Computed values

When a V_O defect in the vicinity of the interface between HfO2/SiO2 and Si0.75Ge0.25(001) coherently strained to Si (0.3 Å into the Si0.75Ge0.25 from interface 1, the upper (001) face of Si0.75Ge0.25 against SiO2, total charge 0, reaction: Si-Si + H2S → Si-SH + H-Si) is calculated with HSE06 (remark: one path at one site in one model; an end point may not be fully relaxed; the path dips below its end; not checked against measurements), the ΔE_rxn is 1.46 eV.
When a Si dangling bond (backed by two Si and one O) near the interface of HfO2 on Si(001) (0.6 Å into the Si from interface 2, the lower (001) face of Si against HfO2, total charge 0, reaction: among the atoms of Si-F + H2O, a step that breaks Si-F, Hf-O, O-Hf, Hf-O and O-H and forms Si-O, O-Hf, O-H, Hf-F and Hf-O) is calculated with RPBE (remark: one path at one site in one model; an end point may not be fully relaxed; the products have a lower arrangement; not checked against measurements), the ΔE_rxn is 1.47 eV.
When a normal near-interface Si-O bond in the o-Hf0.5Zr0.5O2(100) on a-SiO2 system (0.6 Å into the amorphous SiO2 from interface 1, total charge 0, reaction: among the atoms of Si-O + NH3, a step that breaks Hf-O, Hf-O and N-H and forms Hf-O and O-H) is calculated with RPBE (remark: one path at one site in one model; not checked against measurements), the ΔE_rxn is 2.56 eV.
When a regular Si-O bond near the interface of SiO2-covered polar Al0.25Ga0.75N faces (1.4 Å into the amorphous SiO2 from interface 2, the N face, (000-1), of Al0.25Ga0.75N against SiO2, total charge 0, reaction: Si-O + H2 → Si-H + H-O) is calculated with HISS (remark: one path at one site in one model; the bonds that change differ from those named; the reactants have a lower arrangement; the products have a lower arrangement; not checked against measurements), the ΔE_rxn is 1.65 eV.
When a regular Si-N bond near the interface of Si3N4 on Si(001) (1.7 Å into the amorphous Si3N4 from interface 2, total charge 0, reaction: among the atoms of Si-N + H2, a step that breaks H-H and forms Si-H and N-H) is calculated with r2SCAN+rVV10 (remark: one path at one site in one model; not checked against measurements), the ΔE_rxn is 1.29 eV.
We ran HISS on oxygen vacancy near the a-Al2O3/a-SiO2 interface (5.2 Å into the amorphous Al2O3 from interface 1, total charge 0, reaction: among the atoms of the O vacancy + H2, a step that breaks Al-O, Al-H, Al-H, Al-O, Al-H and Al-O and forms Al-O, Al-O, Al-O and Al-H) (remark: one path at one site in one model; the products have a lower arrangement; the end differs between HSE06 and r2SCAN; not checked against measurements) and found that its ΔE_rxn is 0.16 eV.
When a regular Si-Si bond near the SiO2/strained-Si0.75Ge0.25(001) interface (lattice-matched in plane to Si) (1.6 Å into the Si0.75Ge0.25 from interface 1, total charge 0, reaction: Si-Si + H2S → Si-SH + H-Si) is calculated with HISS (remark: one path at one site in one model; an end point may not be fully relaxed; the reactants have a lower arrangement; the products have a lower arrangement; not checked against measurements), the ΔE_rxn is 1.10 eV.
When an O vacancy close to the SiO2/Si0.25Ge0.75(001) interface, with unstrained Si0.25Ge0.75 (0.1 Å into the Si0.25Ge0.75 from interface 1, total charge 0, reaction: Si-Si + HF → Si-F + H-Si) is calculated with r2SCAN (remark: one path at one site in one model; an end point may not be fully relaxed; the path dips below its start; the path dips below its end; not checked against measurements), the ΔE_rxn is -0.01 eV.
When a threefold As with two Ga and one As neighbour, carrying a dangling bond, near the interface of Al2O3 on As-terminated GaAs(001) (1.6 Å into the GaAs from interface 2, the lower As-terminated (001) face of GaAs against Al2O3, total charge 0, reaction: among the atoms of As-H + HF, a step that breaks As-H, As-H, Ga-As and Al-F and forms As-As, As-H, Ga-H, Al-F, O-Al and Al-F) is calculated with r2SCAN (remark: one path at one site in one model; an end point may not be fully relaxed; the path dips below its start; not checked against measurements), the ΔE_rxn is 0.50 eV.
We ran r2SCAN+rVV10 on a Si dangling bond (backed by two Si and one O) near the interface of Al2O3 on Si(001) (0.6 Å into the Si from interface 2, the lower (001) face of Si against Al2O3, total charge 0, reaction: Si• + HF → Si-F + H) (remark: one path at one site in one model; the released atom ends up bonded, not free; an end point may not be fully relaxed; the path dips below its start; not checked against measurements) and found that its ΔE_rxn is -0.77 eV.
When an O vacancy near the interface of SiO2 with the polar basal-plane faces of 4H-SiC, model 3 (0.7 Å into the amorphous SiO2 from interface 1, the Si face, (0001), of 4H-SiC against SiO2, total charge 0, reaction: among the atoms of Si-Si + H2, a step that breaks H-H and forms Si-H and Si-H) is calculated with r2SCAN+rVV10 (remark: one path at one site in one model; not checked against measurements), the ΔE_rxn is -1.94 eV.
We ran r2SCAN on oxygen vacancy near the a-La2O3/a-SiO2 interface (0.3 Å into the amorphous SiO2 from interface 1, total charge +2, reaction: H in the O vacancy + H on a nearby anion → the vacancy + H2) (remark: one path at one site in one model; the end was held apart, and is no minimum; the reactants have a lower arrangement; not checked against measurements) and found that its ΔE_rxn is 1.78 eV.
When an O vacancy near the interface of SiO2 on the polar faces of GaN (1.1 Å into the amorphous SiO2 from interface 2, the N face, (000-1), of GaN against SiO2, total charge 0, reaction: Si-Si + HF → Si-F + H-Si) is calculated with r2SCAN+rVV10 (remark: one path at one site in one model; not checked against measurements), the ΔE_rxn is -0.02 eV.